First-principles data

Crystal, Theory, O* coverage [ML]
O adlayer formed by exposing a monolayer of Ru on Pt(111) to 3 langmuir of O2 at 350 K, kinetic Monte Carlo on r2SCAN (our DFT code), 0.098
"oxygen on Rh(111), after 5 L of O2 at 300 K", kinetic Monte Carlo on BEEF-vdW (VASP), 0.34